Computed values

pristine W(110), reaction MoCl5 → MoCl4* + Cl* at a full inhibitor layer of butylamine (bound by BuNH2 → C4H10N* + ½ H2; 6.1 per nm²), 1.48 nm² cell | rev-vdW-DF2//r2SCAN+rVV10 (remark: not checked against measurements; the top may be a constrained point on the way into the layer) | transition-state level, with the zero of energy at the separated reactants 1.80 eV | inhibitor-induced shift in transition-state energy (inhibited minus uninhibited surface, each at its best site) 7.94 eV
amorphous Al2O3 with 7.2 OH/nm², reaction [C4H9O3P]H* + MoOCl4 → [C4H9O3P]MoOCl3* + HCl at a full inhibitor layer of butylphosphonic acid (bound by BuPO3H2 + OH* → PC4H10O3* + H2O; 5.4 per nm²), less one molecule per cell,, 1.11 nm² cell | optB88-vdW//r2SCAN+rVV10 (remark: not checked against measurements; one patch of a glass that a learned potential made; the reference layer relaxed to a lower form; the slab has a lower form) | transition-state level, with the zero of energy at the separated reactants 0.08 eV | reaction barrier from the adsorbed state 1.18 eV
amorphous SiO2 with 4.1 OH/nm², reaction O-H* + AlMe2(OiPr) → O-AlMe(OiPr)* + CH4 (AlMe2(OiPr) = isopropoxodimethylaluminium), 1.45 nm² cell | r2SCAN+rVV10 (remark: this method missed its lab check on barriers; one patch of a glass that a learned potential made; the slab has a lower form) | transition-state level, with the zero of energy at the separated reactants -1.22 eV
bare Ru(0001), reaction Hf(NEtMe)4 → Hf(NEtMe)3* + NEtMe* (Hf(NEtMe)4 = tetrakis(ethylmethylamido)hafnium) at a full inhibitor layer of bis(dimethylamino)dimethylsilane (bound by SiMe2(NMe2)2 → SiC6H17N2* + ½ H2; 1.9 per nm²), less one molecule per cell,, 1.57 nm² cell | rev-vdW-DF2//r2SCAN+rVV10 (remark: not checked against measurements; an unconfirmed saddle) | transition-state level, with the zero of energy at the separated reactants 0.34 eV | reaction barrier from the adsorbed state 1.51 eV | inhibitor-induced shift in transition-state energy (inhibited minus uninhibited surface, each at its best site) 2.65 eV
amorphous Si3N4 with 4.3 NH2 and 4.3 NH per nm², reaction Mo(CO)6 → MoC6O6(NH2)* (in which the surface's Si-N bond parts, with what it took from the surface in brackets) at a full inhibitor layer of hexafluoroacetylacetone (enol) (bound by Hhfac + NH2* → C5HO2F6* + NH3; 1.7 per nm²), 1.16 nm² cell | rev-vdW-DF2//r2SCAN+rVV10 (remark: not checked against measurements; its edge-sharing tetrahedra may be unusually reactive; one patch of a glass that a learned potential made; the slab has a lower form) | transition-state level, with the zero of energy at the separated reactants 1.38 eV | reaction barrier from the adsorbed state 1.74 eV | inhibitor-induced shift in transition-state energy (inhibited minus uninhibited surface, each at its best site) 0.35 eV | energy of the adsorbed products relative to the separated reactants 0.19 eV
amorphous HfO2 with 6.7 OH per nm², reaction Hf(NMe2)4 → HfC8H24N4(H)* (in which the surface's O-H bond parts, with what it took from the surface in brackets; Hf(NMe2)4 = tetrakis(dimethylamido)hafnium) at a full inhibitor layer of aniline (bound by aniline + OH* → C6H6N* + H2O; 4.2 per nm²), less one molecule per cell,, 1.19 nm² cell | r2SCAN+rVV10 (remark: not checked against measurements; from a constrained structure, not a true saddle; one patch of a glass that a learned potential made) | transition-state level, with the zero of energy at the separated reactants -0.92 eV | reaction barrier from the adsorbed state 0.01 eV | inhibitor-induced shift in transition-state energy (inhibited minus uninhibited surface, each at its best site) 1.53 eV
pristine Cu(111), reaction [C4H9O3P]H* + RuO4 → [C4H9O3P]RuO3(OH)* at a full inhibitor layer of butylphosphonic acid (bound by BuPO3H2 → PC4H10O3* + ½ H2; 5.4 per nm²), less one molecule per cell,, 1.48 nm² cell | r2SCAN+rVV10 (remark: not checked against measurements; its electronic state is in doubt; the reference layer relaxed to a lower form; the top may be a constrained point on the way into the layer) | transition-state level, with the zero of energy at the separated reactants -0.40 eV